Simulation summary

Q: What does rSCAN give for the Zr-Ru-In compound ZrRu2In (space group Fm-3m, #225)?
A: The density of states within about 0.2 eV of the Fermi level is 0.996 states/eV per atom and the mean Fermi velocity is 3.096 10⁵ m/s.

Task: estimate the r2SCAN+D3(BJ)-ATM+SOC result for titanium zinc indium oxide (Ti4ZnInO2) (space group P-6m2, #187) (-1.2% equibiaxial strain in (10-10)).
Answer: density of states within about 0.2 eV of the Fermi level 0.641 states/eV per atom, energy relative to the unstrained cell 3.198 meV/atom and mean in-plane stress, positive in tension -3.308 GPa

Task: estimate the r²SCAN result for YPdAu4 (space group R3m) (remark: doubtful: the average over energy may be far from the value at the Fermi level itself, and can even change the other way).
Answer: density of states within about 0.2 eV of the Fermi level 0.473 states/eV per atom

Task: estimate the BLYP result for B2 YIn (space group Pm-3m).
Answer: density of states within about 0.2 eV of the Fermi level 0.622 states/eV per atom, mean Fermi velocity 4.275 10⁵ m/s, Drude plasma energy (mean over directions) 3.792 eV and resistivity times mean free path, ρλ (mean over directions) 20.54 10⁻¹⁶ Ω m²

Task: estimate the HSE06 result for copper yttrium germanide (CuYGe) (space group P63mc, #186).
Answer: density of states within about 0.2 eV of the Fermi level 0.126 states/eV per atom, shear modulus (Hill average) 56.34 GPa, Young's modulus (Hill average) 138.7 GPa, elastic constant C11 198.8 GPa, elastic constant C12 56.50 GPa and elastic constant C13 63.51 GPa

Task: estimate the LDA result for MgTiAuAg (space group F-43m).
Answer: density of states within about 0.2 eV of the Fermi level 0.606 states/eV per atom and mean Fermi velocity 3.697 10⁵ m/s

Task: estimate the LAK result for SrLaAgSn (space group F-43m).
Answer: density of states within about 0.2 eV of the Fermi level 0.498 states/eV per atom and mean Fermi velocity 3.432 10⁵ m/s

Task: estimate the r2SCAN+SOC result for the Lu-Ti-Mn compound LuTi2Mn3 (space group P4/mmm, #123) (remark: doubtful).
Answer: density of states within about 0.2 eV of the Fermi level 0.889 states/eV per atom, largest spin moment on one atom 2.603 μB and largest orbital moment on one atom, in size 0.008 μB

Q: What does LDA give for the Sc-Ga compound Sc3Ga (space group Pm-3m, #221)?
A: The density of states within about 0.2 eV of the Fermi level is 1.469 states/eV per atom, the mean Fermi velocity is 2.037 10⁵ m/s, the shear modulus (Hill average) is 43.97 GPa, the Young's modulus (Hill average) is 110.4 GPa, the elastic constant C11 is 122.8 GPa and the elastic constant C12 is 51.48 GPa.

Task: estimate the r²SCAN result for V6CO2 (space group P-31m, #162).
Answer: density of states within about 0.2 eV of the Fermi level 0.761 states/eV per atom

Task: estimate the optB86b-vdW result for the Pd-In-Sn compound PdInSn (space group Cmmm, #65).
Answer: density of states within about 0.2 eV of the Fermi level 0.371 states/eV per atom

Task: estimate the optPBE-vdW result for In2BNP2 (space group Cm, #8) (ε_[001] = -1.5%, uniaxial).
Answer: density of states within about 0.2 eV of the Fermi level 0.038 states/eV per atom, energy relative to the unstrained cell 1.323 meV/atom and uniaxial stress, positive in tension -1.585 GPa

Task: estimate the GGA-PBEsol result for the Mg-Y-Ag compound Mg2YAg (space group F-43m, #216).
Answer: density of states within about 0.2 eV of the Fermi level 0.599 states/eV per atom, mean Fermi velocity 4.122 10⁵ m/s, shear modulus (Hill average) 25.46 GPa, Young's modulus (Hill average) 66.39 GPa, elastic constant C11 74.01 GPa and elastic constant C12 47.62 GPa

Task: estimate the r²SCAN result for In2NAs (space group P3m1).
Answer: density of states within about 0.2 eV of the Fermi level 0.151 states/eV per atom and mean Fermi velocity 3.362 10⁵ m/s

Q: What does r2SCAN+D3(BJ) give for In3Se2S2 (space group C2/m) (-4.5% biaxial strain in the (001) plane)?
A: The density of states within about 0.2 eV of the Fermi level is 0.180 states/eV per atom, the energy relative to the unstrained cell is 35.82 meV/atom and the mean in-plane stress, positive in tension is -5.701 GPa.

Task: estimate the GGA-PBEsol result for AlBAsSb (space group R3m, #160) (P = 8 GPa).
Answer: density of states within about 0.2 eV of the Fermi level 0.301 states/eV per atom and mean Fermi velocity 9.671 10⁵ m/s

Q: What does rVV10 give for titanium niobium molybdenum nitride (TiNb2MoN4) (space group Pmm2, #25)?
A: The density of states within about 0.2 eV of the Fermi level is 0.221 states/eV per atom.

Task: estimate the GGA-PBEsol result for tungsten hydride (WH) (space group P63/mmc, #194) (-1.5% equibiaxial strain in (0001)).
Answer: density of states within about 0.2 eV of the Fermi level 0.339 states/eV per atom, mean Fermi velocity 4.848 10⁵ m/s, energy relative to the unstrained cell 7.605 meV/atom and mean in-plane stress, positive in tension -9.105 GPa

Task: estimate the LDA result for Co2SiGe2 (space group P-3m1, #164) (in the unit cell of Co2GaGe2).
Answer: density of states within about 0.2 eV of the Fermi level 0.548 states/eV per atom

Q: What does AM05 give for TiZr2V (space group F-43m)?
A: The density of states within about 0.2 eV of the Fermi level is 1.798 states/eV per atom, the mean Fermi velocity is 3.001 10⁵ m/s, the spin polarisation near the Fermi level is -8.04 % and the largest spin moment on one atom is 1.192 μB.

Q: What does HSE06 give for the Ti-Pd-Pt compound Ti6PdPt (space group Pm-3, #200) (+0.75% equibiaxial strain in (110))?
A: The density of states within about 0.2 eV of the Fermi level is 0.824 states/eV per atom, the energy relative to the unstrained cell is 1.066 meV/atom and the mean in-plane stress, positive in tension is 1.385 GPa.

Task: estimate the GGA-PBEsol result for the Ru-Pt compound RuPt (space group P4/nmm, #129).
Answer: density of states within about 0.2 eV of the Fermi level 0.855 states/eV per atom, mean Fermi velocity 5.375 10⁵ m/s, Drude plasma energy (mean over directions) 7.516 eV, Drude plasma energy (in the basal plane) 8.220 eV, Drude plasma energy (along c) 5.857 eV and resistivity times mean free path, ρλ (mean over directions) 5.527 10⁻¹⁶ Ω m²

Q: What does GGA-PBEsol give for Si2CGe (space group P3m1, #156) (+0.8% equibiaxial strain in (0001))?
A: The density of states within about 0.2 eV of the Fermi level is 0.248 states/eV per atom, the mean Fermi velocity is 5.176 10⁵ m/s, the Drude plasma energy (mean over directions) is 3.645 eV, the Drude plasma energy (in the basal plane) is 4.186 eV, the resistivity times mean free path, ρλ (mean over directions) is 21.60 10⁻¹⁶ Ω m² and the resistivity times mean free path, ρλ (in the basal plane) is 16.66 10⁻¹⁶ Ω m².

Task: estimate the r2SCAN-L result for HfTa2NbC4 (space group Pmm2).
Answer: density of states within about 0.2 eV of the Fermi level 0.325 states/eV per atom